Simulation summary

Compound	Space group	Case	Theory	Remark	Result
BaSr2Nb3O9	P4/mmm	+1.6% biaxial strain in the (110) plane	DFT (PBEsol)	doubtful	strain energy 6.040 meV atom⁻¹
TiZr2HfO8	C222	-2% isotropic strain within the (001) plane	DFT (PBEsol)	-	strain energy 6.333 meV atom⁻¹; mean in-plane stress σ_∥ (positive = tensile) -3.716 GPa
BiSbSe3	-	two-dimensional (2D) nanosheet, +2% equibiaxial in-plane strain	PET-OMat-S (machine-learned potential)	-	strain energy 5.407 meV atom⁻¹; mean normal membrane stress (tension positive) 1.415 N/m
MoTiCaO6	P312	ε_[0001] = +1%, uniaxial	DFT (PBEsol)	-	strain energy 0.257 meV atom⁻¹; uniaxial tensile stress (negative in compression) 0.924 GPa
HgCl	I4/mmm	+1% biaxial strain in the (100) plane	r²SCAN+D3(BJ)	-	strain energy 0.571 meV atom⁻¹; mean in-plane stress σ_∥ (positive = tensile) 0.355 GPa
Ge2Si	P3m1	(0001)-plane biaxial strain: +4.5%, cell clamped out of plane	GFN1-xTB (tight binding)	-	strain energy 43.80 meV atom⁻¹; mean in-plane stress σ_∥ (positive = tensile) 5.615 GPa
TiZrHf2Si4	Pm	-1.5% isotropic strain within the (100) plane	PET-OMAD-S (machine-learned potential)	-	strain energy 7.117 meV atom⁻¹; mean in-plane stress σ_∥ (positive = tensile) -4.778 GPa
3R-MoS2	-	+1.5% isotropic strain within the (0001) plane	DFT-LDA	-	strain energy 6.850 meV atom⁻¹; mean in-plane stress σ_∥ (positive = tensile) 4.274 GPa
KCsNO8I	I-4m2	ε_[110] = +2.4%, uniaxial	PET-MAD-S 1.6 (machine-learned potential)	-	strain energy 0.623 meV atom⁻¹; uniaxial tensile stress (negative in compression) 0.387 GPa
FePt3	P4/mmm	ε_[100] = -0.8%, uniaxial	MEAM (force field)	-	strain energy 0.377 meV atom⁻¹; uniaxial tensile stress (negative in compression) -1.049 GPa
GaInSb2	P3m1	+2% isotropic strain within the (0001) plane	DFT (PBEsol)	-	strain energy 6.614 meV atom⁻¹; mean in-plane stress σ_∥ (positive = tensile) 1.796 GPa
AlIn3P2As2	Pmm2	-3% isotropic strain within the (001) plane	PET-OMat-S (machine-learned potential)	-	strain energy 13.21 meV atom⁻¹; mean in-plane stress σ_∥ (positive = tensile) -2.747 GPa
Ti2ZrSr3O9	P-3m1	shear strain of +2.25% between the [11-20] and [0001] directions	rigid-ion Morse (force field)	-	strain energy 1.782 meV atom⁻¹; tangential stress 1.984 GPa
InCu2Ag3	P-6m2	+3% isotropic strain within the (0001) plane	PW91	doubtful	strain energy 14.16 meV atom⁻¹
zinc-blende HgSe	F-43m	+1.5% biaxial strain in the (001) plane, other dimensions held	r²SCAN+SOC	-	strain energy 4.240 meV atom⁻¹; mean in-plane stress σ_∥ (positive = tensile) 1.502 GPa
AlIn5N6	P-4m2	+1.5% isotropic strain within the (001) plane	PET-OMAD-S (machine-learned potential)	-	strain energy 2.804 meV atom⁻¹; mean in-plane stress σ_∥ (positive = tensile) 1.981 GPa
hcp Mg	P63/mmc	+1% biaxial strain in the (0001) plane	PET-OMAD-S (machine-learned potential)	-	strain energy 1.043 meV atom⁻¹; mean in-plane stress σ_∥ (positive = tensile) 0.729 GPa
open-framework Si (Si24)	Cmcm	ε_[010] = -3.6%, uniaxial	MACE-MPA-0 (machine-learned potential)	-	strain energy 13.41 meV atom⁻¹; uniaxial tensile stress (negative in compression) -5.285 GPa
AuTe2I	Pmma	ε_[010] = -0.8%, uniaxial	DFT (PBEsol)	-	strain energy 0.440 meV atom⁻¹; uniaxial tensile stress (negative in compression) -0.623 GPa
B1 AlN	-	-4.5% isotropic strain within the (110) plane	LAK	-	strain energy 84.36 meV atom⁻¹; mean in-plane stress σ_∥ (positive = tensile) -39.42 GPa
C	-	two-dimensional (2D) nanosheet, +1.5% equibiaxial in-plane strain	PET-OMat-S (machine-learned potential)	-	strain energy 14.66 meV atom⁻¹; mean normal membrane stress (tension positive) 5.742 N/m
Ca2SeSO6	Pmn21	+1.2% biaxial strain in the (001) plane	PET-OMat-S+D3(BJ) (machine-learned potential)	-	strain energy 0.779 meV atom⁻¹; mean in-plane stress σ_∥ (positive = tensile) 0.717 GPa
NiCoRuSi6	P3m1	shear strain of +1.5% between the [11-20] and [0001] directions	SevenNet-l3i5 (machine-learned potential)	-	strain energy 0.326 meV atom⁻¹; tangential stress 0.511 GPa
Rh3Si2	P-3m1	+1% isotropic strain within the (0001) plane	MACE-MPA-0 (machine-learned potential)	-	strain energy 2.553 meV atom⁻¹; mean in-plane stress σ_∥ (positive = tensile) 2.901 GPa
Ge3Si	P-6m2	ε_[0001] = +1.5%, uniaxial	DFT-LDA	-	strain energy 2.452 meV atom⁻¹; uniaxial tensile stress (negative in compression) 2.325 GPa
ZnCdSeTe	P3m1	ε_[11-20] = +0.8%, uniaxial	DFT (PBEsol)	-	strain energy 0.293 meV atom⁻¹; uniaxial tensile stress (negative in compression) 0.419 GPa
Al4GaP5	R3m	(0001)-plane biaxial strain: +3%, cell clamped out of plane	PET-OMat-S (machine-learned potential)	-	strain energy 22.24 meV atom⁻¹; mean in-plane stress σ_∥ (positive = tensile) 5.320 GPa
SnGe2Se3	P-3m1	(0001)-plane biaxial strain: +3%, cell clamped out of plane	AM05	-	strain energy 16.58 meV atom⁻¹; mean in-plane stress σ_∥ (positive = tensile) 3.636 GPa
SnGe3Si2N8	Pm	+1.2% isotropic strain within the (001) plane	DFT (PBE)	-	strain energy 2.776 meV atom⁻¹; mean in-plane stress σ_∥ (positive = tensile) 3.035 GPa
Tl2AgTiF6	Fm-3m	+1.5% biaxial strain in the (001) plane	DFT (PBE)	-	strain energy 0.072 meV atom⁻¹; mean in-plane stress σ_∥ (positive = tensile) 0.459 GPa
GeSi2O6	C2	+1% isotropic strain within the (001) plane	rigid-ion Morse (force field)	-	strain energy 0.626 meV atom⁻¹; mean in-plane stress σ_∥ (positive = tensile) 0.717 GPa
antiperovskite SnSr3O	-	ε_[110] = -3%, uniaxial	PBE+D2	-	strain energy 9.420 meV atom⁻¹; uniaxial tensile stress (negative in compression) -4.024 GPa